Fe + Cd system (two neutral atoms in free space), lowest state found, E(AB) − E(A) − E(B) by scalar-relativistic r2SCAN (remark: not checked against measurements) => interatomic potential energy U(r) at r = 0.3 Å 7984.0 eV, interatomic potential energy U(r) at r = 0.35 Å 5370.2 eV, interatomic potential energy U(r) at r = 0.4 Å 3740.3 eV, interatomic potential energy U(r) at r = 0.45 Å 2693.4 eV, interatomic potential energy U(r) at r = 0.5 Å 1980.8 eV, interatomic potential energy U(r) at r = 0.6 Å 1051.6 eV
amorphous Ga-Zn-O with Ga:Zn = 1:1, Zn atom (bonded to 4 O; 2.48 Å from the defect) at an O vacancy (charge 0; the missing O was bonded to 1 Ga and 3 Zn; nearest metals Zn at 1.5 Å, Ga at 1.7 Å, Zn at 1.8 Å, Zn at 2.5 Å and Ga at 3.3 Å) by r2SCAN meta-GGA (remark: such values missed their lab check; a learned potential made the glass) => C_Q (e²qQ/h) of ⁶⁷Zn 28.3 MHz, η (EFG) 0.64
reaction Ru(chd)(CO)3* → Ru(chd)(CO)2* + CO* on Ru(0001) precovered with 10.1 H per nm², 1.59 nm² cell, chd: 1,3-cyclohexadiene by harmonic transition-state theory on r2SCAN+rVV10//rev-vdW-DF2 (remark: the same calculation in rev-vdW-DF2 missed its lab check on clean surfaces' barriers; the search may have missed a lower arrangement of the layer; no saddle was found on the path; may be too fast, as any rise to the separated fragments isn't counted) => log₁₀ of the reaction probability per gas-surface collision at 300 °C, without blocking by the layer 0.0
gaseous SiMe3(NC4H8), name: trimethyl(pyrrolidino)silane by ωB97M-V//ωB97X-D3(BJ) (remark: not checked against measurements) => vertical ionization energy 7.97 eV, adiabatic ionisation energy 7.26 eV
free-standing wurtzite (P6_3mc) AlN(10-10) slab with 8 cation layers, zero adsorbate coverage by r2SCAN+rVV10 (remark: not checked against measurements) => mean Bader charge of the cations in cation layer 1, counted inward from the surface and averaged over the two faces 2.38 e, mean Bader charge of the cations in cation layer 2, counted inward from the surface and averaged over the two faces 2.41 e, mean Bader charge of the cations in cation layer 3, counted inward from the surface and averaged over the two faces 2.42 e, mean Bader charge of the cations in cation layer 4, counted inward from the surface and averaged over the two faces 2.42 e
hydroxylated α-cristobalite SiO2(101) with 4.9 single silanols per nm², reaction O-SiMe2(NMe2)* + MeOH → O-SiMe2(OMe)* + HNMe2 (co-reactant's ligand exchange; following O-H* + SiMe2(NMe2)2 → O-SiMe2(NMe2)* + HNMe2; the grafted Si is bonded to one O of the surface), lateral cell area of 1.63 nm² by rev-vdW-DF2//r2SCAN+rVV10 (remark: not checked against measurements) => adsorption energy before reaction, E(adsorbed) − E(separated) -0.75 eV, reaction energy after desorption of the gaseous product, relative to the separated reactants -0.24 eV, reaction energy at the most stable site found, from separated reactants to separated products -0.38 eV
substitutional P on W sites at the (114)[1-10] symmetric tilt grain boundary of C11b-WSi2, area per solute atom of 0.82 nm² by r2SCAN meta-GGA (remark: not checked against measurements) => energy change on moving the solute from a substitutional site in bulk WSi2 to the most stable segregation site -2.54 eV
the reaction HCOOH* → HCOO* + H* on Co(0001) by RPBE//rev-vdW-DF2 (remark: not checked against measurements) => ΔE_rxn (species adsorbed separately) -0.61 eV
amorphous oxide with a metal composition of In:Ga:Zn = 3:1:2, O atom (bonded to 2 In and 1 Ga; 3.27 Å from the defect) at an O vacancy (charge +2; the missing O was bonded to 3 In and 1 Zn; nearest metals Zn at 1.9 Å, In at 1.9 Å, In at 2.6 Å, In at 2.9 Å and In at 3.0 Å) by r2SCAN meta-GGA (remark: not checked against measurements; a learned potential made the glass; without the cell's charged background, about 0.2 eV higher per unit of positive charge; with the core hole its sign may differ) => initial-state ΔBE(O 1s) vs. the O mean in the defect-free film 0.07 eV, defect-induced initial-state shift in the O 1s binding energy of the same atom -0.23 eV
zinc-blende Si0.5Ge0.5 [F-43m], boron replacing germanium next to phosphorus replacing silicon, an ordered alloy, charge 0, atom: Ge with 3 Si at 2.41 to 2.43 Å and 1 P at 2.43 Å, 2.4 Å from the defect by PBEsol ΔSCF on r2SCAN geometries (remark: such values missed their lab check; one k-point can split like atoms by about 0.3 eV) => Ge 2p core-level shift relative to the perfect crystal 0.36 eV
gas-phase dissociative electron attachment e⁻ + Zr(NH2)3(NMe2) → Zr(NH2)3⁻ + NMe2 by ωB97M-V//ωB97X-D3(BJ) (remark: not checked against measurements) => thermodynamic energy threshold E_thr at 0 K 3.64 eV
amorphous In-Ga-Zn oxide (In:Ga:Zn = 4:2:3), In atom (neighbours O at 2.11, 2.11, 2.20, 2.21 and 2.53 Å; H at 1.79 Å; nearest metal Ga at 3.32 Å; 1.79 Å from the defect) at an O vacancy holding one H (charge -1; as H on metal; the missing O was bonded to 3 In; nearest metals In at 1.7 Å, In at 2.1 Å, In at 2.3 Å, Ga at 3.0 Å and Zn at 3.1 Å) by r2SCAN meta-GGA (remark: not checked against measurements; a learned potential made the glass; it may ionize in a larger cell; metals trap two of the electrons, and in HSE06 such forms are almost never as stable as charge +1; without the cell's charged background, about 0.2 eV higher per unit of positive charge; with the core hole its sign may differ) => initial-state ΔBE(In 1s) vs. the In mean in the defect-free film 0.15 eV, defect-induced initial-state shift in the In 1s binding energy of the same atom 0.24 eV